First-principles data

## manganese thiophosphate [C2/m, no. 12], +1.5% uniaxial deformation along [010]
DFT-LDA results
net moment: 0.00 μB per atom

## Hf6NiV7 [P6_3/mmc, no. 194]
GGA-PBE results
net moment: 0.00 μB per atom

## Co8PdRu [P2/m, no. 10], -1% biaxial strain parallel to (010)
r²SCAN results
net moment: 1.58 μB per atom

## LaS4V [P2/m, no. 10], in the LaVSe4 lattice
r²SCAN+D3(BJ)-ATM results
net moment: 0.33 μB per atom

## MnPTe3, sheet, isotropic in-plane strain of -3%
GGA-PBEsol results
net moment: 0.33 μB per atom

## CoPt2Ni [Cmmm]
optB86b-vdW results
remark: not the ground state
net moment: 0.00 μB per atom

## Fe3Ge6Mo3Zr [Cmm2, no. 35], +1.2% shear, axes [010] and [100]
GGA-PBE results
remark: not the ground state
net moment: 0.54 μB per atom

## manganese monotelluride [P6_3/mmc, no. 194], +1% uniaxial deformation along [11-20]
DFT-LDA results
remark: not the ground state
net moment: 1.71 μB per atom

## Co2Fe [C2/m, no. 12]
GGA-PBE results
net moment: 1.88 μB per atom

## Bi2CaMn [P4/nmm, no. 129], -3% biaxial strain parallel to (110)
GGA-PBE results
net moment: 0.00 μB per atom

## FeGeSn [Ima2, no. 46], alternating spin-up and spin-down (110) planes
DFT-LDA results
net moment: 0.00 μB per atom

## ScHf2V [Pmm2]
r²SCAN results
net moment: 0.42 μB per atom

## CoFe3Ni5Pt3 [Pmm2, no. 25]
GGA-PBE results
net moment: 1.23 μB per atom

## NiWO4 [P2/c], +2% uniaxial strain along [100]
B3LYP results
remark: not the ground state
net moment: 0.33 μB per atom

## CrO6W [P4/mmm, no. 123], -3% biaxial strain parallel to (001)
r²SCAN results
net moment: 0.02 μB per atom

## Co3Mn9Ta4 [P-6m2, no. 187]
GGA-PBE results
net moment: 1.17 μB per atom

## Ir4CoAl3 [P3m1]
r²SCAN results
net moment: 0.12 μB per atom

## NiSnO3 [R-3]
GGA-PBEsol results
net moment: 0.00 μB per atom

## CsNiP3O9 [P-6c2]
PBE+U results
net moment: 0.14 μB per atom

## MnO6Sr2V [C2/m, no. 12]
r²SCAN results
net moment: 0.00 μB per atom

## TiCd2 [P63/mmc]
GGA-PBEsol results
net moment: 0.48 μB per atom

## AlAs3Mn2 [P-6m2, no. 187]
GGA-PBE results
net moment: 0.98 μB per atom

## F4FeKNa [I4mm, no. 107], at a pressure of 12 GPa
vdW-DF2 results
net moment: 0.00 μB per atom

## Al4MgMn2Ni [Pmmm, no. 47]
r²SCAN results
net moment: 0.72 μB per atom